Calculated properties

Hf3S4Se2, sheet, -1% uniaxial strain in its plane, at right angles to a shortest lattice vector by PBE → hole effective mass mh* harmonically averaged over directions 0.222 m0, energy difference ΔE with respect to the unstrained lattice 0.982 meV atom⁻¹, 2D uniaxial stress σ (positive in tension) -0.748 N/m
LiLaSn2O6 (Pmm2) by PBE+D3(BJ) (remark: doubtful: it includes the strain energy of another functional's geometry) → ΔHf -2.16 eV/atom